Calculations on the neutral Te vacancy (site 2 of 4) in orthorhombic HfGeTe4 (Cmc2_1) (36 atoms/cell) with PBE+D3(BJ) yield a mean outward shift of the defect site's first shell of neighbours of -0.565 Å and a largest shift of a host atom of 1.997 Å. Calculations on the neutral Cd vacancy in rhombohedral PbCdSeTe (R3m) (28 atoms per supercell, pure elements as reference) with PET-OMat-S (machine-learned potential) yield a formation energy of 1.42 eV.